[r²SCAN+rVV10] WCl5 adsorbed on bare monoclinic HfO2(-111), coverage 0.76 per nm², intact: d_min(Cl_ads-Hf_surf) = 2.65 angstrom, d_min(W_ads-O_surf) = 1.82 angstrom, largest W-Cl bond length change upon adsorption = 0.282 angstrom